Calculated properties

With GW (G0W0 from r2SCAN), we obtain for MgWF6 [R-3] a theoretical least direct gap of 4.27 eV, a distance between the two spins' valence tops of 5.46 eV, a distance between the two spins' conduction bottoms of 0.75 eV, a quasiparticle weight at valence top of 0.80 and a quasiparticle weight at conduction bottom of 0.80.